Computed values

r2SCAN gives orthorhombic Nb2Bi2PbO9 an energy of formation of -2.17 eV/atom.
r2SCAN gives ScNd2Si2 (space group #127) an energy of formation of -0.78 eV/atom.
r2SCAN predicts that monoclinic La2SiO5 has an energy of formation of -3.60 eV/atom.
r2SCAN gives Ti2BaO5 (space group #5) an energy of formation of -3.39 eV/atom.
r2SCAN predicts that Ga3Ni4Ge (space group #146) has an energy of formation of -0.36 eV/atom.
r2SCAN gives AlBaGe (space group #187) an energy of formation of -0.57 eV/atom.
r2SCAN gives PrCuAl3 (space group I4mm) an energy of formation of -0.51 eV/atom.
r2SCAN gives Fe3Pd4 (space group C2/m) an energy of formation of -0.11 eV/atom.
r2SCAN predicts that Hf3CoSi3 (space group C2/m) has an energy of formation of -0.85 eV/atom.
r2SCAN predicts that TiHfBa2O6 (space group #99) has an energy of formation of -3.55 eV/atom.
r2SCAN gives RbOs2O6 (space group Fd-3m) an energy of formation of -1.34 eV/atom.
r2SCAN predicts that InS (space group #58) has an energy of formation of -0.70 eV/atom. In experiments on it, the formation enthalpy is -138.1 kJ/mol (298.15 K).
r2SCAN predicts that Al5Mg3 (space group #164) (treated as non-magnetic) has an energy of formation of 0.03 eV/atom.
r2SCAN gives Al6TaHf (space group #123) an energy of formation of -0.40 eV/atom.
r2SCAN gives HfCaSi2O7 (space group #5) an energy of formation of -3.37 eV/atom.
r2SCAN gives Sn2CdBeP4 (space group #82) an energy of formation of -0.21 eV/atom.